Computed values

Q: What does DFT (PBEsol) give for Cs2K4IBr5 [Cmmm]?
A: The electron effective mass is 0.38 electron masses.

Task: estimate the HSE06 hybrid DFT result for V2Rh3(010) surface [Immm] (7.1 Å film).
Answer: density of states within about 0.2 eV of the Fermi level 0.565 states/eV per atom

Task: estimate the r2SCAN meta-GGA result for the V_Y⁰ defect in Y2Sc4InN7 [R-3m] (42-atom cell, from the pure elements).
Answer: formation energy 8.7 eV

Q: What does r2SCAN meta-GGA give for wurtz-stannite Ag2HgGeS4 [Pmn2_1]?
A: The electron effective mass is 0.12 electron masses.